DFT results

Formula	Space group	Case	Functional	Remark	Result
amorphous indium-gallium oxide (2:1 In:Ga)	-	In atom (neighbours O at 2.10, 2.10, 2.12, 2.24 and 2.26 Å; nearest metal Ga at 3.18 Å; 2.59 Å from the defect) at interstitial H (charge +1; as a hydroxyl; nearest metals In at 2.6 Å, In at 2.6 Å, In at 2.8 Å, Ga at 2.8 Å and Ga at 3.0 Å)	HSE06 ΔSCF on r2SCAN geometries	not checked against measurements; a learned potential made the glass; without the cell's charged background, about 0.2 eV higher per unit of positive charge	In 3d core-level shift (CLS) from the mean In binding energy in the pristine film 0.48 eV
RuCp2 adsorbed on α-cristobalite SiO2(101) with 4.9 Si-H per nm²	-	coverage 0.61 per nm², intact	r2SCAN+rVV10	-	E_def(surface) 0.00 eV; E_def(adsorbate) 0.00 eV; adsorbate-surface interaction energy relative to the deformed fragments -0.46 eV; nonlocal correlation contribution to the adsorption energy (dispersion) -0.33 eV
amorphous indium-gallium oxide (1:1 In:Ga)	-	O atom (bonded to 1 In and 2 Ga; 2.99 Å from the defect) at an O vacancy holding one H (charge -1; as H on metal; the missing O was bonded to 3 In and 1 Ga; nearest metals In at 1.6 Å, Ga at 1.7 Å, In at 2.4 Å, In at 2.4 Å and Ga at 3.6 Å)	r2SCAN	such values missed their lab check; a learned potential made the glass; metals trap two of the electrons, and in HSE06 such forms are almost never as stable as charge +1	¹⁷O quadrupole coupling constant (C_Q) 6.28 MHz; EFG asymmetry parameter η 0.45
amorphous Si2N2O terminated with 1.7 NH2, 3.4 OH and 3.4 NH groups per nm²	-	etch step (*N)(*O)2Si(OH) + H2O(g) → (*O)2Si(OH)2 + *NH (H2O breaking the Si-N back bond, with a neighbouring group of the surface as the proton's relay), Si site with initial Si-O bond lengths of 1.62, 1.63 and 1.63 Å and Si-N of 1.71 Å, cleavage of the 1.71 Å bond, 1.18 nm² surface cell	r2SCAN+rVV10	this method missed its lab check on barriers; a higher saddle may lie on the way; a lower path may exist; its edge-sharing tetrahedra may be unusually reactive; one patch of a glass that a learned potential made; one site of one small amorphous model; the surface is metastable, as it has a lower form	E_a (from the adsorbed state) 1.28 eV; E_TS (relative to separated reactants) 0.27 eV; activation energy of the reverse reaction 0.71 eV
O2(ads) → 2 O(ads) on the Ru(10-15) surface with a preadsorbed Me-amd coverage of 2.4 nm⁻²	-	1.69 nm² cell, Me-amd: N,N'-dimethylacetamidinate	optB88-vdW//rev-vdW-DF2	the same calculation in rev-vdW-DF2 missed its lab check on clean surfaces' barriers	reverse barrier height, E_b,rev, from products at infinite separation on the surface 3.55 eV
wurtzite Zn0.67Mg0.33O(0001) capacitor with Zr-terminated ZrB2(0001) electrodes under short-circuit boundary conditions	-	8 cation planes thick, ordered alloy with zigzag chains of the rarer cation, AlB2-type ZrB2 strained to fit the film, single domain	PBEsol on r2SCAN+rVV10 geometries	the same calculation in HSE06 missed its lab check; an interface reacted; sensitive to the k-mesh; carriers spilled into the film in r2SCAN+rVV10, so barriers and fields reflect a pinned band edge, not the interface	conduction-band offset from the electrode Fermi level (P away from the interface) -0.81 eV; n-type SBH (polarization into the interface) -0.11 eV; hole Schottky barrier height with polarization pointing away from the interface 2.41 eV; hole injection barrier at the electrode to which the polarization points 1.71 eV
fully strained Si0.5Ge0.5 epilayer on (001)-oriented silicon	-	Si atom (bonded to 2 Si at 2.36 to 2.49 Å and 1 Ge at 2.40 Å; 2.0 Å from the defect's centre; 2.1 Å into the Si0.5Ge0.5 from the interface) at a Ge vacancy (charge 0; 3.5 Å into the Si0.5Ge0.5 from the interface) in a stack	r2SCAN ΔSCF on HSE06 geometries	atoms' shifts narrowly missed their lab check; one small model of the interface; the frozen core made Si's shifts 12% too large in test molecules	Si 2p XPS chemical shift relative to the average binding energy inside defect-free Si0.5Ge0.5 -0.03 eV
intermediate in the aqueous cleavage of the Ge-Si bond of Ge(SiH3)3-SiH3 (a cluster model of SiGe) by F⁻ with NH4⁺	-	3 further explicit waters, etchant at 1 mol/L, its parts already together, direct path with no adduct; at this point: with the bond broken and a new group on the center	B3LYP-D4/C-PCM	-	length of the Ge–Si bond to the leaving group 4.249 Å
amorphous indium-zinc oxide (1:1 In:Zn)	-	O atom (of those within 4 Å) whose 1s level changes most at an O vacancy (charge 0)	r2SCAN with half a core hole	such values missed their lab check; a learned potential made the glass; some sites may ionize in a larger cell; some sites aren't minima in HSE06; some sites include a lasting rearrangement of the glass	O K-edge onset shift relative to the same atom without the defect, averaged over the 10 sites bonded to 2 In and 2 Zn -0.34 eV; O K-edge onset shift relative to the same atom without the defect, averaged over the 3 sites bonded to 3 In and 1 Zn -0.38 eV; O K-edge onset shift relative to the same atom without the defect, averaged over the 7 sites bonded to 1 In and 3 Zn -0.10 eV; site-averaged oxygen K-edge X-ray absorption centroid shift (25 sites, each referenced to the same atom without the defect) -0.14 eV; O K-edge absorption centroid shift relative to the same atom without the defect, minimum over 25 sites -0.47 eV; shift of the intensity-weighted mean energy of the oxygen K-edge absorption from the same atom's defect-free value, maximum over 25 sites 0.32 eV
Pd_4 cluster supported on a MoTe2 monolayer	-	most stable configuration found, no reaction with the surface	rev-vdW-DF2	the same calculation in r2SCAN+rVV10 missed its lab check; rests on an intact structure that is metastable against reacting with the surface	energy released per atom when isolated adatoms aggregate into the cluster (positive if exothermic) 0.18 eV; detachment energy of one atom to an isolated adatom 0.32 eV; formation energy per metal atom (reference: bulk metal) 1.32 eV; E_b/n relative to isolated gas-phase atoms (positive = bound) 2.70 eV; reaction energy for dissociation into adsorbed fragments of 2 and 2 atoms 0.99 eV
amorphous gallium-zinc oxide (1:2 Ga:Zn)	-	O atom (bonded to 1 Ga and 2 Zn at 1.83 to 1.95 Å), quenched structure 5, no defects	r2SCAN with semicore states	such values missed their lab check; a learned potential made the glass	¹⁷O quadrupole coupling constant (C_Q) 4.39 MHz
bare (110)-oriented Mo	-	loss peak (mostly the antisymmetric stretch of H bonded to Mo and Si; the lower in wavenumber of 2 such) in the infrared difference spectrum (after less before, reacting groups only, field normal to the surface, 20 cm-1 line width) of the step SiH2Cl* → SiH2* + Cl* (earlier: SiH2Cl2 dissociates at its bond to Cl), lateral cell size 1.1 nm²	r2SCAN+rVV10	not checked against measurements; the product may have lower forms	IR band strength lost per cell, taken as that of one line with the same peak amplitude 1.5 km/mol
free-standing Hf0.5Zr0.5O2 slab (parent phase: polar orthorhombic Pca21, orientation: (111), cation layers: 6)	-	polar axis c, Hf and Zr in alternate planes, with 1 × (OH⁻ added on the positive face and H⁺ added on the negative face), doped with 1 Ti for Hf per 45 Å² cell, dopants in the outermost cation layer at the polarization's positive face	r2SCAN+rVV10	not checked against measurements	mean Ti ECoN 4.5; average bond length around titanium 1.914 Å; average Bader charge of Ti 2.27 e; average change in host bond vectors far from the dopant sites 0.00 Å
[Cd(C2H5O7P2)(H2O)4]⁻ = [Cd(C2H4O7P2)(H2O)4]²⁻ + H⁺ (aqueous)	-	ligand, in any protonation state: 1-hydroxyethane-1,1-diphosphonate	r2SCAN-D4/SMD//B3LYP-D4 with no outer waters and a literature proton hydration energy	the same calculation in ωB97M-V/SMD missed its lab check; the method's mean absolute error on like measurements is 4.0 log units	acidity constant pK_a at 25 °C 11.2
Rh(OH)Cl2 + H2O → Rh(OH)2Cl + HCl (gas-phase protonolysis)	-	-	ωB97X-D3(BJ)	-	new Rh–O bond length in the first product 1.82 Å; BO_Mayer(Rh–O) of the new bond in product 1 1.05; Hirshfeld charge of Rh in the first product 0.56 e; new H–Cl bond length in the second product 1.28 Å; Mayer bond order (MBO) of the newly formed H–Cl bond in the second product 0.99
C	Fd-3m	Zr_C defect, total magnetization (μB): 1 for q = +1, 0 for q = 0	DD-r2SCAN	such values missed their lab check	emission FWHM at 0 K for electron capture in charge state +1 0.28 eV
fluorinated anatase TiO2(101), with 10.3 F per nm²	-	reaction Ti* + 4 F* + 4 Ga(NMe2)3(g) → Ti vacancy + Ti(NMe2)4(g) + 4 GaF(NMe2)2(g) at a top Ti atom (originally bonded to 4 O and 2 F), 1.16 nm² cell	HSE06-D3(BJ)//r2SCAN+rVV10	r2SCAN+rVV10 missed its lab check on which materials etch	overall reaction energy per removed atom 4.75 eV
zinc-blende SiC	-	Mn_Si defect, 3C polytype, charge 0, spin 3/2, about Cs symmetry, nucleus: Si with 4 C at 1.88 to 1.89 Å, 3.09 Å from the atom with the most spin, mean of 2 alike, the lower in isotropic coupling's size of 2 such	DD-PBE0 on HSE06 geometries	the isotropic part lacks core polarization	isotropic HFCC of ²⁹Si -9.85 MHz; A_dip(²⁹Si) (A∥ = A_iso + 2A_dip) -0.74 MHz
Al1 Mo3	Pm-3n	Nb_Mo defect	r2SCAN	not checked against measurements	solution energy of Nb relative to bulk Nb and bulk Mo -0.19 eV
Si(100)-2×1 surface saturated with H–Si–Si–OH dimers, all oriented the same way within a row	-	C atom (bonded to 3 H and N; one of 4 alike) of intact adsorbed Hf(NEtMe)4, adsorbate coverage of 0.42 per nm²	HSE06 ΔSCF on r2SCAN+rVV10 geometries	its lab check passed, but had no case like this; the surface is metastable, as it has a lower form; at best metastable, as a reacted form is lower	C 1s core ionization energy (relative to the vacuum level of the surface with no adsorbate, calibrated using one experimental peak) 289.80 eV
fcc Ni	-	interstitial C diffusion, path: the lowest for long-range travel	PBEsol	-	migration energy 1.85 eV
non-crystalline In–Ga–Zn oxide with [In]:[Ga]:[Zn] = 3:2:1	-	11 O atoms (those within 4 Å of the defect) at an O vacancy (charge 0; the missing O was bonded to 1 In and 2 Ga; nearest metals Ga at 1.5 Å, Ga at 1.7 Å, In at 2.7 Å, Ga at 3.3 Å and Zn at 3.6 Å)	r2SCAN	not checked against measurements; a learned potential made the glass	initial-state ⟨E_B(defect) − E_B(no defect)⟩ for the O 1s level of the same atoms -0.08 eV
gaseous Bi2F10 in the saturated vapor over solid BiF5	-	chain structure, space group I4/m, 1 formula unit per primitive cell	PBE0-D4//rev-vdW-DF2	the same calculation in rev-vdW-DF2 missed its lab check on differences between like compounds; melting and decomposition are ignored; the crystal's bond lengths may be wrong, to judge by measurements	mol. frac. at temp. where VP is 1 Torr 0.58
gaseous NiH(dmamp)⁻	-	doublet, anion of: (1-dimethylamino-2-methyl-2-propoxo)hydridonickel	ωB97X-D3(BJ)	-	zero-point vibrational energy 5.564 eV
gas-phase protolysis Ir(cod)Cp + HI → Ir(cod)I + CpH	-	cod: 1,5-cyclooctadiene	ωB97M-V//ωB97X-D3(BJ)	-	Eckart tunnelling correction κ for the highest-energy TS at 100 °C 1; Eckart tunnelling correction κ for the highest-energy TS at 200 °C 1; Eckart tunnelling correction κ for the highest-energy TS at 300 °C 1; Eckart tunnelling correction κ for the highest-energy TS at 400 °C 1
gaseous CrO2(OiPr)2⁺	-	doublet, cation of: diisopropoxodioxochromium	ωB97X-D3(BJ)	the ion is at best metastable	Hirshfeld charge of the chromium atom 0.82 e; Hirshfeld partial charge of each terminal O ligand at the Cr center -0.22 e; least positive Hirshfeld charge on one isopropoxo ligand 0.14 e; most positive Hirshfeld charge on one isopropoxo ligand 0.48 e; Hirshfeld N_α − N_β for the Cr atom -0.08; Hirshfeld spin population ρ_spin of each single-atom O substituent on the central Cr 0.06
TaAl3	I4/mmm	D022 structure, in compression along [100], other stresses relaxed	r2SCAN	-	[010] lateral strain at a longitudinal compressive strain of 11% 5.5 %; [010] lateral strain at a longitudinal compressive strain of 11.6% 6.0 %; [010] lateral strain at a longitudinal compressive strain of 12% 6.5 %; [010] lateral strain at a longitudinal compressive strain of 12.5% 7.0 %; [010] lateral strain at a longitudinal compressive strain of 13% 7.6 %; [010] lateral strain at a longitudinal compressive strain of 14% 9.4 %
Hf1 O4 Zr1	Pc	C_O defect, O site, 2 Hf + 2 Zr neighbours at a mean 2.19 Å, net moment 1 μB at charge +5 and 0 μB at charge +4	DD-r2SCAN	it has rearranged away from the named sites; one charge is never the lowest (negative U); an unsure charge correction; a lower structure may be missing	ε(5+/4+) − E_v 2.16 eV; E_c − ε(5+/4+) 4.17 eV
layer of (100)-oriented o-Hf0.5Zr0.5O2 with an amorphous SiO2 underlayer	-	O atom (bonded to 1 H at 0.98 Å, 1 Si at 1.64 Å and 1 Hf at 2.30 Å; bonded to the added H; 0.7 Å into the amorphous SiO2 from the interface) at an O vacancy with added H (charge +3; 1.4 Å into the amorphous SiO2 from the interface) in a stack	HSE06 ΔSCF	atoms' shifts narrowly missed their lab check; one small model of the interface; the alloy is an ordered stand-in; includes a wider rearrangement of the stack; atoms move off their sites; the passivant doesn't stay bonded at the defect	defect-induced shift in the O 1s binding energy of the same atom 3.52 eV
clean TiC(100) surface	-	ordered monolayer of the amine C4H11N (R-NH2 → RNH2*, R = butyl), surface density 4.29 molecules per nm², 2 in each cell	rev-vdW-DF2	this kind of calculation missed its lab check; such tilts were far too large	avg. tail tilt vs. surface normal 47.5 °
CuAu-ordered GaAlAs2	P-4m2	interstitial Mn, an ordered alloy	r2SCAN	-	Q_Bader(Mn), q = +2 0.93 e; Q_Bader(Mn), q = +1 0.75 e; Q_Bader(Mn), q = 0 0.51 e
β-Si3N4	P6_3/m	Ta_Si defect	HSE06	this method missed its lab check	highest thermodynamically stable charge state 1 e